Simulation summary

Compound	Symmetry	Functional	Formation energy [eV atom⁻¹]
Ta<sub>3</sub>GaN<sub>6</sub>	I4<sub>1</sub>/amd	r2SCAN	-1.0